Calculated properties

compound; symmetry; case; method; remark; result
SiH2CH3 adsorbed on Ru/Si-terminated CsCl-type RuSi(110) precovered with 6.2 CO per nm²; -; 0.97 nm² cell; RPBE//rev-vdW-DF2; the same calculation in rev-vdW-DF2 missed its lab check on clean surfaces; "formation energy (against CH4(g), SiH4(g) and H2(g)) 0.19 eV; change in adsorption energy from the clean surface (positive if weaker) 0.62 eV"
monoclinic HfO2(010) between Mo(110) electrodes with 5.6 more O per nm²; -; "O atom (bonded to 1 Hf at 1.97 Å and 2 Mo at 2.03 to 2.09 Å; 3.4 Å from the defect's centre; 1.3 Å outside the electrode's outer plane) at Y on Hf's site (3.0 Å into the monoclinic HfO2(010) from the electrode's outer plane) in a stack"; PBEsol ΔSCF on r2SCAN geometries; "atoms' shifts narrowly missed their lab check; one small model of the interface; atoms move off their sites; the shift's zero is unsure by a few tenths of an eV"; "core-level O 1s binding-energy shift (relative to the mean line 3 to 5.5 Å from the metal in the monoclinic HfO2(010) without the defect) -0.11 eV; initial-state part of the O 1s shift (relative to the mean line 3 to 5.5 Å from the metal in the monoclinic HfO2(010) without the defect) 0.59 eV; final-state (screening) part of the O 1s shift (relative to the mean line 3 to 5.5 Å from the metal in the monoclinic HfO2(010) without the defect) -0.70 eV"
non-crystalline In-Zn oxide of metal composition In:Zn = 5:1; -; "O atom (bonded to 3 In and 1 Zn; to 4 In without the defect; 3.13 Å from the defect) at an O vacancy holding two H (charge 0; as two H on metals; the missing O was bonded to 3 In; nearest metals In at 1.8 Å, In at 2.2 Å, In at 2.3 Å, In at 3.1 Å and In at 3.3 Å)"; HSE06 on r2SCAN geometries; "such values missed their lab check; a learned potential made the glass; includes a lasting rearrangement of the glass"; quadrupole coupling C_Q of ¹⁷O 1.91 MHz
R3m-phase InGaZnO4 doped on the Ga site at Se/(Se + Ga) = 11.1 at.% (1.4×10²¹ Se atoms/cm³); -; gallium and zinc occupying different crystal layers, neutral dopant superlattice, r2SCAN cell parameters of the undoped host, site symmetry m (Cs), SOC excluded; HSE06 on r2SCAN geometries; "not checked against measurements; another form is close in energy, and other methods may prefer it"; "shift on doping of the lowest level into which the valence band edge splits (minority spin) -0.100 eV; spectral weight of the lowest level into which the valence band edge splits (minority spin) 18 %; shift on doping of the second-lowest level into which the valence band edge splits (minority spin) 0.007 eV; spectral weight of the second-lowest level into which the valence band edge splits (minority spin) 72 %"
Zn2SiO4 glass; -; reaction Zn-O + CH3OH → Zn-OCH3 + H-O of one molecule with one Zn-O bond, for one 1.94 Å bond chosen for a low-energy transition state, attacked Zn bonded to 4 O, leaving O bonded to 1 Si and 2 Zn at 91° and 164° to that bond; r2SCAN+rVV10; "a learned potential made the glass; other bonds change too; the attacked bond doesn't fully break; counted from a lower form of the glass"; zero-point correction to the reaction energy (from the free gas and the empty glass) 0.07 eV
gas-phase ligand exchange TiH(N(CH3)2)2Cl + SiH4 → TiH2(N(CH3)2)2 + SiH3Cl; -; -; ωB97M-V//ωB97X-D3(BJ); not checked against measurements; "reaction enthalpy at 298 K 125.3 kJ/mol; Gibbs energy of reaction at 100 °C and 1 bar 118.4 kJ/mol; Gibbs energy of reaction at 200 °C and 1 bar 116.5 kJ/mol; Gibbs energy of reaction at 300 °C and 1 bar 114.4 kJ/mol; Gibbs energy of reaction at 400 °C and 1 bar 112.4 kJ/mol"
AlOs; Pm-3m; freestanding 0.21 nm thick membrane with (110) surface orientation, made, conduction along [001] at 300 K, thickness of 1 atomic plane; DFT-r2SCAN; "not checked against measurements; the relaxation wasn't fully converged; magnetic here, unlike the bulk, perhaps spuriously"; "ballistic conductance per width 3.25 G₀/nm; ballistic conductance per cross-sectional area 1.19 ×10¹⁵ S/m²; ratio to the bulk's ballistic conductance per area 0.943; ratio to the bulk's conductivity (at the same constant relaxation time) 0.739; share of the ballistic conductance in the majority spin channel 36 %"
indium gallium zinc oxide (InGaZnO4); P2/m; complex of tungsten substituting for indium and a gallium monovacancy, ordered-cation cell, In site, coordination number 6 (O), d_avg = 2.19 Å, M = 2 μB (q = +2), M = 1 μB (q = +1); DFT-r2SCAN; one charge would lose its carrier to a band; "mass-weighted displacement ΔQ between the charge states (+2/+1) 2.09 amu^½ Å; largest displacement of an atom between the charge states (+2/+1) 0.17 Å"
a single Sb adatom on monolayer WSe2; -; -; rev-vdW-DF2; not checked against measurements; adsorption energy from the free atom (negative if bound) -0.303 eV
Al3Ni2; P-3m1; copper diffusion via vacancies, on the Al sublattice, in a pair with one Al vacancy; PBEsol on r2SCAN geometries; "not checked against measurements; activation energies built on it missed their lab check"; "migration barrier (within the (001) plane) 1.32 eV; upper bound on the migration barrier (in all three dimensions) 1.42 eV; top of the highest hop in which the guest moves (above the lowest guest-vacancy pair) 1.33 eV"
H2_ads → 2 H_ads on Ru(10-15) (preadsorbed acac, 2.4 nm⁻²); -; 1.69 nm² cell, acac: acetylacetonate; RPBE//rev-vdW-DF2; "it may split as it lands; the top lies below the separated reactants or products"; activation barrier from the adsorbed reactant -0.10 eV
diamond(111), with one H on each top C atom, after adsorbing 2.3 O per nm²; -; 0.88 nm² cell; r2SCAN+rVV10; this method missed its lab check on level shifts; "highest occupied level of the slab's upper half (relative to vacuum) -4.07 eV; lowest unoccupied level of the slab's upper half (relative to vacuum) -0.62 eV"